Simulation summary

When Mn substituting for Sc at the coincidence interface of Al3Sc(111) with Ti-terminated TiN(111) (most stable site, one solute atom per 0.87 nm², matched at 1:4 surface cells, rotated by 0°, TiN strained by -3.4% and -3.4%) is calculated with r2SCAN (remark: an idealized interface, with no sites tried inside the TiN), the shortest Mn-Al distance from the solute is 2.76 Å, the shortest Mn-Ti distance from the solute is 2.95 Å, the Hirshfeld magnetic moment of the Mn solute is 3.56 μB and the Voronoi volume of the Mn solute is 16.3 Å³.
When the Mn_Sc substitutional defect at the Al3Sc(111)/Ru(0001) coincidence-lattice interface (most stable site, one solute atom per 0.87 nm², matched at 3:13 surface cells, rotated by 16.1°, Ru strained by 2.7% and 2.7%) is calculated with r2SCAN (remark: an idealized interface, with no sites tried inside the Ru), the shortest Mn-Al distance from the solute is 2.72 Å, the shortest Mn-Ru distance from the solute is 2.78 Å, the Bader charge of the Mn solute is 0.06 e, the Hirshfeld magnetic moment of the Mn solute is 3.43 μB and the Voronoi volume of the Mn solute is 15.2 Å³.
We ran r2SCAN on Mn substituting for Cu at the coincidence interface of Al-terminated θ-CuAl2(001) with Ta-terminated WC-type TaN(0001) (energetically preferred site, 1.08 nm² of interface per solute atom, 3:15 surface cells matched at 15°, mismatch strain of 0.1% and -3.7% taken up by TaN) (remark: an idealized interface, with no sites tried inside the TaN) and found that its shortest Mn-Al distance from the solute is 2.51 Å, its shortest Mn-Cu distance from the solute is 2.53 Å, its Hirshfeld magnetic moment of the Mn solute is 2.93 μB and its Voronoi volume of the Mn solute is 13.6 Å³.